Simulation summary

Ba4(HF2)(PF6)3F4 in P-1 / r²SCAN / formation energy per atom: -3.3 eV atom⁻¹
La7Ir3 in P63mc / r²SCAN / C11: 78.9 GPa / C12: 42.6 GPa / C13: 36.3 GPa / C33: 68.7 GPa / C44: 13.2 GPa
MgZrZn2 in P4/mmm / r²SCAN / Zr quadrupolar coupling magnitude: 40.3 MHz / highest-frequency Zr NQR line: 12.1 MHz / principal EFG component Vzz at the Zn site: 4.42 ×10²¹ V/m² / electric field gradient asymmetry η at the zinc nucleus: 0.68 / Zn quadrupolar coupling magnitude: 13.1 MHz / highest-frequency Zn NQR line: 3.64 MHz
Ba4Sr3Mg in P4/mmm / r²SCAN / ρλ along the worst axis: 132 ×10⁻¹⁶ Ω m² / spin polarization of the current: 9 %
Ti3VC2As2 in P3m1 / r²SCAN / C11: 255 GPa / C12: 166 GPa / C13: 137 GPa / C33: 317 GPa / C44: 165 GPa / C14: 1.9 GPa
Ba4PdI4 in C2/m / r2SCAN+rVV10 / formation energy per atom: -1.5 eV atom⁻¹
Bi4CoAl7O18 in P2 / r2SCAN+U / electron band mass: 1.40 mₑ
Rh3PtGa2 in Pmc21 / r²SCAN / unscreened Drude plasma frequency ħω_p: 2.74 eV / lowest unscreened intraband plasma energy over electric-field directions: 2.40 eV / first (lowest) plasmon energy: 20.39 eV / plasmonic FOM (−Re ε/Im ε) at 633 nm: 0.29 / αs (opaque sample): 35 % / visible light transmittance of a 10 nm film: 19 %
Ba2Mg4AgSn3 in P-4m2 / r²SCAN / n(Ba 5p) per atom summed over filled states: 6.0 / band center ε_5p − EF of occupied Ba states: -14.03 eV / n(Ag 4d) per atom summed over filled states: 9.9 / band center ε_4d − EF of occupied Ag states: -5.16 eV / n(Sn 5s) per atom summed over filled states: 1.7 / band center ε_5s − EF of occupied Sn states: -7.31 eV
Ce2SnH2 in I4/mmm / r²SCAN / density of states at the Fermi energy including spin-orbit interaction: 0.23 per eV per atom
Sr3MnSnO7 in I4mm / r2SCAN+U / formation energy per atom: -2.6 eV atom⁻¹
LuFe2O4 in C2/m / r2SCAN+U / average atomic basin volume of lutetium from Bader analysis: 11.9 Å3 / average atomic basin volume of iron from Bader analysis: 9.7 Å3 / average atomic basin volume of oxygen from Bader analysis: 13.7 Å3